Formula; Symmetry; Method; Computed band gap [eV]
NbMo5W; Pm; r²SCAN; 0.00